Computed values

compound  space group  case  functional  remark  result
monoclinic ZrO2  -  interstitial H atom neighboring a Ta-on-Zr substitution, charge -1, spin 1/2, about C1 symmetry, nucleus: Ta with 1 H at 1.81 Å and 7 O at 2.07 to 2.32 Å, part of the defect and with the most spin  PBEsol on HSE06 geometries  transition-metal guests' couplings missed their lab check; much of the isotropic part may be the PAW potential's error; the PAW potential made test molecules' isotropic parts too large; the orbital term is left out, and may be large; the isotropic part lacks core polarization  isotropic hyperfine coupling constant of ¹⁸¹Ta -259 MHz
alpha-quartz SiO2  -  Si vacancy defect neighboring a S-on-O substitution, charge -1, spin 1/2, about C1 symmetry, nucleus: Si with 4 O at 1.62 to 1.83 Å and 1 S at 2.26 Å, 2.26 Å from the atom with the most spin  r2SCAN on HSE06 geometries  this charge is never the stable one  spin density integrated over the atom's Voronoi cell 0.011 electrons
HfO2  Pca21  Si on Hf's site next to interstitial O, charge +1, C1 symmetry, local vibrational mode: the only one, mainly a stretch of O-O  PBEsol at r2SCAN's lattice  its lab check passed, but had no case like this  harmonic frequency 1058 cm-1
gas-phase dissociative electron attachment e⁻ + TiCpBr2 → TiCpBr⁻ + Br  -  -  CCSD(T)//ωB97X-D3(BJ)  not checked against measurements; some of this molecule's thresholds have a large triples correction; a ground state's spin is unsure  0 K thermochemical threshold energy 3.25 eV
hydrogen-terminated Ge(111) surface  -  reaction Ge2H6(g) + H* → GeH3* + GeH4(g) (exchange with a surface group; the molecule's Ge atom gives one of its own H atoms to the leaving group, and takes the surface's) at a surface Ge atom, 1.25 nm² supercell  transition-state theory on ωB97M-V//r2SCAN+rVV10 with a CCSD(T) cluster correction  not checked against measurements  log10 of the number of barrier crossings per second per free site from the gas at 1 Torr, 300 °C -9.2; log10 of the number of barrier crossings per second per free site from the gas at 1 Torr, 400 °C -7.3; log10 of the number of barrier crossings per second per free site from the gas at 1 Torr, 500 °C -5.9; base-10 logarithm of the rate constant (s⁻¹) at 300 °C, with the adsorbed state as the initial state -0.9; base-10 logarithm of the rate constant (s⁻¹) at 400 °C, with the adsorbed state as the initial state 1.2; base-10 logarithm of the rate constant (s⁻¹) at 500 °C, with the adsorbed state as the initial state 2.8
shorted Hf0.5Zr0.5O2-based FeCAP (Pca21 phase, (111) orientation) with Ir(111) electrodes  -  6 cation planes thick, ordered alloy, fcc Ir strained to fit the film, abrupt single-domain model, polarization counted from cubic fluorite, polarized from bottom to top, with one O vacancy just under cation plane 3 from the bottom (by its place in the cubic fluorite), on a site that is threefold in the bulk, one per 45 Å², neutral cell, planes counted from the interface that the polarization points away from  r2SCAN+rVV10  not checked against measurements  defect-induced band shift in cation layer 1 with respect to the Fermi level -0.24 eV; defect-induced band shift in cation layer 2 with respect to the Fermi level -0.52 eV; defect-induced band shift in cation layer 3 with respect to the Fermi level -0.95 eV; defect-induced band shift in cation layer 4 with respect to the Fermi level -0.63 eV; defect-induced band shift in cation layer 5 with respect to the Fermi level -0.38 eV; defect-induced band shift in cation layer 6 with respect to the Fermi level -0.12 eV
RuSi  No. 221  vacancy-mediated Mn diffusion, Ru-site substitutional–vacancy pair, vacancy also on the Ru site  optB86b-vdW on r2SCAN geometries  the same calculation in r2SCAN missed its lab check; an upper bound; sensitive to the numerical settings  extrinsic diffusion activation energy (fixed vacancy concentration) 4.14 eV
reaction 5 MoH2Cp2(g) + 3 SiH3CH3(g) → Mo5Si3(s) + 53/5 CpH(g) + 36/5 H2(g)  -  -  RPBE//rev-vdW-DF2  this method missed its lab check, putting depositions too far uphill  ΔE_rxn (electronic) -0.74 eV; reaction free energy ΔG(T = 200 °C, pi = 1 bar for each gas) -7.57 eV; reaction free energy ΔG(T = 300 °C, pi = 1 bar for each gas) -8.94 eV; reaction free energy ΔG(T = 400 °C, pi = 1 bar for each gas) -10.29 eV
MoP  P-6m2  B migration by the interstitial mechanism, in the slowest direction, within the (001) plane  RPBE + harmonic transition-state theory on rescaled r2SCAN geometries and vibrations  not checked against measurements; most of the impurity would be trapped at vacancies, so a measured diffusivity would be lower  common logarithm of the diffusion constant in m² s⁻¹ at 100 °C -28.1; common logarithm of the diffusion constant in m² s⁻¹ at 400 °C -18.5; common logarithm of the diffusion constant in m² s⁻¹ at 800 °C -14.1; effective activation energy of diffusivity, −kB d(ln D)/d(1/T), at 400 °C 1.59 eV; log₁₀ of the diffusivity prefactor in m²/s at 400 °C -6.6
hydrolysis of the Si–Cl bond in Si(SiH3)3–Cl (a cluster model of halogen-etched silicon) in aqueous solution  -  with 1 more explicit water, in pure H2O, direct path bypassing any adduct  ωB97M-V/C-PCM//B3LYP-D4  this method missed its lab check; rough, as its top isn't a saddle; a lower path may exist  ΔG‡ at 25 °C (maximum rise in G from the reactants or any prior minimum) 82.7 kJ mol⁻¹; log10 of the reaction rate per bond in 1/s from the Eyring equation for pure water at 25 °C -1.7
Hf in place of one Si atom 2.6 Å below the Si/Ti-terminated Ti5Si3(0001) surface  -  -  r2SCAN+rVV10 on rescaled rev-vdW-DF2 geometries  the same calculation in rev-vdW-DF2 missed its lab check on pure metals; the slab may have a lower magnetic state  reaction energy ΔE for host + Hf(s) → Hf-substituted host + Si(s) 3.72 eV; E_segr from a like site at 5.1 Å depth to this site (negative if exothermic) -0.36 eV
Ru(C5H4C2H5)2 adsorbed on a bare Ru(0001) slab  -  coverage 0.99 per nm², reacted: its Ru on 3 Ru, 4 of its C on 1 Ru, 1 of its H on 1 Ru, rearranged, and in the adsorbate 4 Ru-C and 1 C-H bonds opened and 1 Ru-H bond formed  r2SCAN+rVV10  this method missed its lab check; other products may be lower  adsorption energy of the reacted state relative to the gas-phase molecule (negative if exothermic) -3.90 eV
bare alpha-Al2O3 (0001)  -  surface Al atom (bonded to 5 O; 0.7 Å below the adsorbate-free surface's top heavy atom) beside intact adsorbed SnCl4, at a coverage of 0.73/nm²  HSE06 ΔSCF on r2SCAN+rVV10 geometries  its lab check passed, but had no case like this; partly dissociated, with a bond stretched by over 18%; its calibration, in a metal, may not carry over; at best metastable, as a reacted form is lower  Al 2p3/2 core-level binding energy (CLBE, from the surface's pre-adsorption vacuum level, aligned to one measured peak) 78.42 eV
polar o-phase (Pca21) ZrO2 containing uncompensated O vacancies at a site concentration of 1.56%  -  (001) film strained +2% biaxially, Zr32O63 model cell, polarization reversed uniformly by way of the tetragonal structure  r2SCAN+rVV10  -  saddle-point volume per cation site 34.96 Å^3; calculated band-gap energy (at the transition state) 1.6 eV
Si2N2O  No. 36  O vacancy defect neighboring a C-on-N substitution, lowest formation energy configuration for each q  DFT-HSE06  the supercell may bias an open shell's anisotropy; not checked against measurements  dE_f/dε for biaxial strain in the (001) plane, tension positive, q = 0 168 meV/%; ∂E_form/∂ε for [100] uniaxial loading with free lateral relaxation, tensile strain positive, charge 0 148 meV/%
crystalline GaSb (F-43m) containing 6.25 Zn_Ga impurities per hundred Ga sites (1.1×10²¹ cm⁻³)  -  without spin-orbit coupling, r2SCAN+rVV10 cell size and shape kept as before doping, periodically spaced neutral dopants  DFT-r2SCAN  not checked against measurements  doped-to-undoped band velocity ratio at the Fermi surface, corrected for supercell band folding 1; fraction of spectral weight remaining in the unfolded band at the Fermi surface (FS) 93 %; proportion of the band's wavefunction weight on Zn sites at E = EF 2.6 %; projected weight of the undoped band on the atom to be replaced, at the Fermi surface 1.5 %
α-Ga2O3 (R-3c) with Si/(Si+Ga) = 6.25% (2.6×10²¹ cm⁻³)  -  periodic neutral impurities, r2SCAN lattice of the undoped host, spin-orbit coupling neglected  DFT-r2SCAN  not checked against measurements  Fermi level relative to the conduction band minimum of the undoped host at the same electron concentration with a jellium background 1.813 eV
4H-SiC  -  Hg-on-Si substitution, 4H polytype, charge +1, spin 3/2, on the hexagonal site of Si, about C3v symmetry, nucleus: C with 4 Si at 1.88 to 1.89 Å, 2.88 Å from the atom with the most spin, mean of 6 alike  DFT-HSE06  -  smallest-magnitude principal value of the ¹³C hyperfine tensor 2.15 MHz; intermediate-magnitude principal value of the ¹³C hyperfine tensor 2.26 MHz; principal ¹³C hyperfine coupling constant of largest magnitude 6.91 MHz; part of the ¹³C hyperfine constant a_iso due to core-electron spin polarization -1.63 MHz
reaction Rh(C2H4)2Cp(g) + 5 HCOOH(g) → Rh(s) + 2 C2H4(g) + 10 CO(g) + 15/2 H2(g)  -  -  r2SCAN+rVV10//rev-vdW-DF2  this method missed its lab check, putting depositions too far uphill  ΔE_rxn (electronic) 13.15 eV; reaction free energy ΔG(T = 200 °C, pi = 1 bar for each gas) 2.00 eV; reaction free energy ΔG(T = 300 °C, pi = 1 bar for each gas) 0.10 eV; reaction free energy ΔG(T = 400 °C, pi = 1 bar for each gas) -1.80 eV
single quintuple layer of GaInTe3 in the α-In2Se3 type with Te-Ga-Te-In-Te atomic sheets from the bottom  -  optimized from a polar initial structure, lower metal tetrahedrally and upper metal octahedrally coordinated  HSE06 on r2SCAN+rVV10 geometries  not checked against measurements  out-of-plane 2D polarization (positive upward) -9.15 pC/m; step in the planar-averaged electrostatic potential, upper vacuum minus lower -1.033 V
ordered AlSb0.75As0.25  No. 215  Nb-on-Al substitution, ordered alloy  DFT-HSE06  a charge may not be stable  lowest stable charge state -1 e
diamond cubic Si  -  substitutional Pt impurity neighboring a substitutional In impurity, charge 0, spin 1/2, about Cs symmetry, nucleus: In with 3 Si at 2.54 to 2.55 Å and 1 Pt at 2.63 Å, part of the defect, 3.95 Å from the atom with the most spin  DFT-HSE06  the isotropic part lacks core polarization  ¹¹⁵In hyperfine A-tensor eigenvalue with the smallest absolute value -66.6 MHz; intermediate-magnitude principal value of the ¹¹⁵In hyperfine tensor -83.5 MHz; principal ¹¹⁵In hyperfine coupling constant of largest magnitude -89.7 MHz
Zn2SnO4  No. 91  Ru-on-Sn substitution, best-case growth conditions for incorporation, μ_Ru = 0 eV and μ_Sn = -2.02 eV with the elemental standard states as zero  r2SCAN with HSE06 band edges  not checked against measurements  formation energy in the +1 charge state with the Fermi level at the valence band maximum -1.68 eV; formation energy in the 0 charge state with the Fermi level at the valence band maximum 0.36 eV; formation energy in the -1 charge state with the Fermi level at the valence band maximum 3.59 eV; formation energy with the Fermi level at midgap -0.04 eV
reaction NiCp(NO)* → Ni(NO)* + (Cp)* on Ni-terminated δ-Ni2Si(100) (axes b < a < c) precovered with 13.4 Si per nm²  -  supercell area of 1.05 nm²  harmonic transition-state theory on RPBE//rev-vdW-DF2  the barrier may be too high, as the path starts above the reactants' lowest state; the surface itself rearranges; DFT didn't follow the whole path; may be too fast, as any rise to the separated fragments isn't counted  log10 of the reaction probability per gas-surface collision at 300 °C -5.3
DB_In (back bonds to 2 P + 1 O) near the Al2O3/InP interface on the In-terminated (001) face of InP  -  0.4 Å into the InP from interface 2, the lower cation-terminated (001) face of InP against Al2O3, total charge +1, reaction: In-H → bare In + H in a nearby bond  DFT-r2SCAN  one path at one site in one model; the bonds that change differ from those named; the products have a lower arrangement; only H's modes are counted; not checked against measurements  ΔE_ZPE‡ (forward, H) -0.045 eV; ΔE_ZPE‡ (forward, D) -0.032 eV; ΔZPE of the reverse barrier with hydrogen -0.069 eV; zero-point contribution to the barrier of the back reaction with deuterium -0.049 eV; zero-point energy of the products minus that of the reactants, with hydrogen 0.024 eV; change in reaction energy due to zero-point energy, deuterated 0.017 eV
a-InGaO (In:Ga = 2:1)  -  In atom (bonded to 5 O and 1 H; to 6 O without the defect; 2.17 Å from the defect) at an O vacancy holding one H (charge +1; as H on metal; the missing O was bonded to 2 In and 1 Ga; nearest metals Ga at 1.9 Å, In at 2.1 Å, In at 2.2 Å, In at 3.4 Å and In at 3.6 Å)  DFT-r2SCAN  not checked against measurements; a learned potential made the glass; without the cell's charged background, about 0.2 eV higher per unit of positive charge; with the core hole its sign may differ  initial-state In 1s core-level binding energy shift relative to the In average in the defect-free film 0.10 eV; initial-state contribution to the In 1s binding energy shift, referenced to the same atom with no defect present 0.47 eV
a-InGaO (In:Ga = 1:2)  -  O atom (bonded to 3 Ga; 3.89 Å from the defect) at an O vacancy with one H 3.6 Å away (charge -1; as H on metal; the missing O was bonded to 1 In and 2 Ga; the metals nearest to the vacant site are In at 1.5 Å, Ga at 1.7 Å, In at 2.5 Å, Ga at 3.0 Å and Ga at 3.3 Å)  DFT-r2SCAN  such values missed their lab check; a learned potential made the glass; metals trap two of the electrons, and in HSE06 such forms are almost never as stable as charge +1  oxygen-17 quadrupolar coupling C_Q 5.87 MHz; EFG tensor asymmetry 0.55
amorphous In-Ga-Zn-O (In:Ga:Zn = 1:1:2)  -  O atom (bonded to 2 In and 1 Ga; 2.92 Å from the defect) at interstitial H (charge +1; as a hydroxyl; nearest metals Ga at 2.4 Å, Zn at 2.5 Å, Ga at 2.7 Å, Zn at 2.8 Å and In at 2.9 Å)  DFT-r2SCAN  such values missed their lab check; a learned potential made the glass  oxygen-17 quadrupolar coupling C_Q 4.80 MHz; EFG tensor asymmetry 0.23
rock-salt MgO  -  Sc-on-Mg substitution neighboring a Ga-on-Mg substitution, charge -1, spin 1/2, about C2v symmetry, nucleus: O with 5 Mg at 1.96 to 2.15 Å, 3.64 Å from the atom with the most spin, mean of 2 alike  DFT-HSE06  -  l = 1 component of the spin population in the atom's PAW sphere 0.010 electrons
N-on-O substitution close to the Al2O3/Al0.25Ga0.75N(0001) heterointerface  -  1.0 Å into the amorphous Al2O3 from interface 1, the Ga face, (0001), of Al0.25Ga0.75N against Al2O3, at a site bonded to 2 Al + 1 Ga, Fermi level at the VBM of Al0.25Ga0.75N, against N2 molecules and O2 molecules  DFT-HSE06  one site in one model; the defect moves or rebonds away from this site; not converged with the cell's size; not checked against measurements  formation energy of the defect with charge q = +5 1.30 eV
dangling bond on a Si atom bound to one other Si and two O atoms in the vicinity of the SiO2 interface on (110) Si0.75Ge0.25 pseudomorphic to Si  -  1.4 Å into the amorphous SiO2 from interface 1, total charge 0, reaction: Si• + H2S → Si-SH + H  LC-ωPBE + transition-state theory with a kT/h prefactor  one path at one site in one model; the bonds that change differ from those named; the released atom ends up bonded, not free; an end point may not be fully relaxed; more than one step, with one saddle converged; not checked against measurements  log10(k_rev/s⁻¹) with zero-point energy correction at 125 °C -7.8; log10(k_rev/s⁻¹) with zero-point energy correction at 400 °C 0.9
wurtzite ZnO  P63mc  As on O's site, net spin 1 μB at charge 0 and 0 μB at charge -1  DFT-HSE06  from an extrapolated curve; such barriers missed their lab check, and real ones can be far lower  ΔEb for hole capture, q = -1 (classical, from potential energy curves along the configuration coordinate) 0.77 eV